Formula & Space group & Functional & Modulus of rigidity [GPa] & Young modulus [GPa] \\
\hline
tetragonal Zr$_{2}$TlGe$_{2}$Te$_{2}$ & I4/mmm, no. 139 & DFT (r2SCAN) & 19 & 51 \\
orthorhombic CsI$_{2}$Br & Pnma, no. 62 & r2SCAN+rVV10 & 6 & 16 \\
hexagonal TiCu$_{4}$Be & P6$_{3}$mc, no. 186 & DFT (r2SCAN) & 82 & 210 \\
ReOCl3 & P42/mnm & r2SCAN+rVV10 & 23 & 56 \\
orthorhombic LuZrNi$_{2}$H$_{6}$ & Amm2, no. 38 & DFT (r2SCAN) & 71 & 181 \\
tetragonal Sr$_{3}$Ge$_{2}$O$_{7}$ & I4/mmm, no. 139 & DFT (PBE) & 83.6 & 207 \\
MnP-type IrSi & Pnma & DFT (r2SCAN) & 95.1 & 250 \\
Ruddlesden–Popper Li$_{2}$SrNb$_{2}$O$_{7}$ & I4/mmm, no. 139 & DFT (r2SCAN) & 74 & 184 \\
tetragonal YNi$_{2}$B$_{2}$ & I4/mmm, no. 139 & DFT (r2SCAN) & 93.8 & 226 \\
zircon-type ScAsO$_{4}$ & I4$_{1}$/amd, no. 141 & DFT (r2SCAN) & 77 & 199 \\
tetragonal LaAu$_{2}$GaSi & I4mm, no. 107 & DFT (r2SCAN) & 46.3 & 121 \\
hexagonal Na$_{2}$Nb$_{3}$B$_{14}$ & P6/mmm, no. 191 & DFT (PBE) & 133 & 322 \\
hexagonal K$_{2}$BaCu$_{3}$As$_{3}$ & P-62m, no. 189 & r2SCAN+rVV10 & 25 & 66 \\
tetragonal NbNiPt & P4$_{2}$nm, no. 102 & DFT (r2SCAN) & 60.6 & 167 \\
cubic Yb$_{3}$BiN & Pm-3m, no. 221 & DFT (r2SCAN) & 50 & 121 \\
cubic TlVCl$_{3}$ & Pm-3m, no. 221 & r2SCAN+U & 23 & 58 \\